DFT results

β-Si3N4(0001) with surface densities of 6.0 nm⁻² for NH2 and 6.0 nm⁻² for NH, band of the wag of NH2 bonded to Si (one mode per cell) at the reacting site before the step N-H* + N-Hf(NH2)3* → (N)2Hf(NH2)2* + NH3 (earlier: HfCl4 binds at N-H and loses Cl as HCl, then NH3 replaces the grafted group's Cl with NH2, releasing HCl (three times)), cell area 1.5 nm²
functional: PBEsol
remark: such values missed their lab check in r2SCAN+rVV10; less sure, as it couples to atoms that were held
wave number (harmonic): 744 cm-1

fully H-covered Si(111) surface (one terminal H per first-layer Si), band of the C-C stretch of CH3 bonded to C (mixed with the N-C stretch of CH2 bonded to C and N; the lower in wavenumber of 2 such; 3 modes per cell) at the reacting site after the step Si-H* + Hf(NEtMe)4 → Si-Hf(NEtMe)3* + HNEtMe, cell area 1.2 nm²
functional: PBEsol
remark: the product may have lower forms
intensity-weighted band center in the harmonic approximation: 879 cm-1

α-cristobalite SiO2(101) with 4.9 single silanols per nm², band of the Si-O stretch of O bonded to Hf and Si (mixed with the Hf-O stretch of O bonded to Hf and Si; one mode per cell) at the reacting site after the step O-Hf(OMe)3* + H2S → O-Hf(OMe)2(SH)* + MeOH (earlier: Hf(OMe)4 monomer binds at O-H and loses OMe as MeOH), 1.6 nm² cell
functional: r2SCAN+rVV10
remark: such values missed their lab check in r2SCAN+rVV10; the product may have lower forms
wave number (harmonic): 1050 cm-1
ω_harm (D in place of H): 1050 cm-1

adsorbate-free Ru(0001), gain peak (mostly the antisymmetric stretch of H bonded to B and Ru) in the infrared difference spectrum (after less before, reacting groups only, field normal to the surface, 20 cm-1 line width) of the step BH3 → BH2* + H*, cell area 1.0 nm²
functional: r2SCAN+rVV10
remark: such values missed their lab check in r2SCAN+rVV10; the product may have lower forms
wave number (harmonic): 1157 cm-1

amorphous InGaZnO4 with 6.9 OH per nm², band of the bend of OH bonded to two Zn (one mode per cell) at the reacting site before the step O-H* + HfCl4 → O-HfCl3* + HCl, 1.2 nm² cell
functional: r2SCAN+rVV10
remark: such values missed their lab check in r2SCAN+rVV10; one small patch, and a learned potential made the glass
wave number (harmonic): 766 cm-1
ω_harm (D in place of H): 567 cm-1

cubic Y2O3, aluminum incorporated on the yttrium sublattice (Al(Y)), charge -1, C1 but nearly C2 symmetry, local vibrational mode: the only one found about its light atoms, mostly of atoms other than the defect's Al
functional: HSE06 at r2SCAN's lattice
remark: its lab check passed, but had no case like this; may lie within the host's longitudinal optical band
wave number within the harmonic approximation: 632 cm-1

adsorbate-free Mo(110), band of the rock of CH3 bonded to Si (mixed with the rock of CH3 bonded to Mo and Si; the higher in wavenumber of 2 such; one mode per cell) at the reacting site before the step Cl* + SiMe3* → SiMe3Cl (earlier: SiMe3Cl dissociates at its bond to Cl), cell area 1.1 nm²
functional: PBEsol
remark: such values missed their lab check in r2SCAN+rVV10
wave number (harmonic): 786 cm-1

hydroxylated α-Al2O3(0001) with a bridging OH density of 15.3 nm⁻², band of the antisymmetric deformation of CH3 bonded to Al (4 modes per cell) at the reacting site after the step O-SiMe3* + AlMe3 → O-AlMe2* + SiMe4 (earlier: SiMe3(NMe2) binds at O-H and loses NMe2 as HNMe2), cell area 1.4 nm²
functional: PBEsol
remark: such values missed their lab check in r2SCAN+rVV10; the product may have lower forms
intensity-weighted band center in the harmonic approximation: 1401 cm-1